First-principles data

single He atom on free-standing single-layer 1H-WSe2 with a monovacancy in the upper Se plane | transition-state theory on RPBE-D3(0) on r2SCAN+rVV10 geometries (remark: not checked against measurements; rough, by a factor of ten or more; no tunnelling) | log10 of the number of permeation-barrier crossings per pore per second from feed gas at 1 bar and 25 °C: -81.9 | log10 of the number of permeation-barrier crossings per pore per second from feed gas at 1 bar and 400 °C: -32.6
short-circuited Au(111)/Hf0.5Zr0.5O2(001)/Au(111) capacitor with a polar Pca2_1 film, 8 cation planes thick, ordered alloy, fcc Au strained to fit the film, abrupt single-domain model, polarization counted from cubic fluorite, polarized from bottom to top, with one O moved from the film's outermost layer into the electrode at the top interface, one per 79 Å², neutral cell, planes counted from the interface that the polarization points away from | r2SCAN+rVV10 (remark: not checked against measurements; an electrode reconstructed; the defect may be spread over several sites) | N(EF) in cation plane 1: 0.011 per eV per cation | N(EF) in cation plane 2: 0.00088 per eV per cation | N(EF) in cation plane 3: 5.9e-05 per eV per cation | N(EF) in cation plane 4: 7e-06 per eV per cation | N(EF) in cation plane 5: 2.4e-05 per eV per cation | N(EF) in cation plane 6: 0.00026 per eV per cation
α-cristobalite SiO2(101) slab with 4.9 single Si–OH groups per square nanometer of surface, reaction O-H* + B(NMe2)3 → O-B(NMe2)2* + HNMe2 (first ligand exchange), in-plane supercell area of 1.63 nm² | transition-state theory on r2SCAN+rVV10 (remark: this method missed its lab check on barriers; a lower path may exist) | base-10 log of the elementary-step rate constant, in s⁻¹, from the adsorbed initial state at 100 °C: 4.7 | base-10 log of the elementary-step rate constant, in s⁻¹, from the adsorbed initial state at 200 °C: 6.3 | base-10 log of the elementary-step rate constant, in s⁻¹, from the adsorbed initial state at 300 °C: 7.4 | base-10 log of the elementary-step rate constant, in s⁻¹, from the adsorbed initial state at 400 °C: 8.1
hydrogen-passivated Si(100)-2×1 surface with a single H on every dimer atom, C atom (in C5H5Ni; bonded to H, 2 C and Ni; one of 5 alike) of the adsorbed product of the step Si-H* + NiCp2 → Si-Ni(C5H5)* + CpH, coverage 0.85 × 10¹⁴ cm⁻² | r2SCAN ΔSCF on r2SCAN+rVV10 geometries (remark: its lab check passed, but had no case like this; the product may have lower forms; less sure, as electrons probably drifted into a level that the hole pulls down) | C 1s binding energy (referenced to the vacuum level of the adsorbate-free surface, calibrated to one measured line): 289.19 eV